First-principles data

- orthorhombic Pd$_8$CuGe$_2$ (001) surface [Immm], d$_{slab}$ = 11.5 Å: SOGGA (remark: doubtful: it includes the strain energy of another functional's geometry) γ$_{surf}$ 1.81 J m-2
- Ba3ZnN2O [P4/mmm], (110) surface, 8.6 Å film: r2SCAN meta-GGA γ$_{surf}$ 0.43 J m-2
- monoclinic ScBiO$_3$ (001) surface [P2$_1$/c], d$_{slab}$ = 3.8 Å: r2SCAN meta-GGA γ$_{surf}$ 0.49 J m-2
- orthorhombic Ag$_2$PdO$_2$ (010) surface [Immm], d$_{slab}$ = 4.5 Å: LAK (remark: doubtful: it includes the strain energy of another functional's geometry) γ$_{surf}$ 0.79 J m-2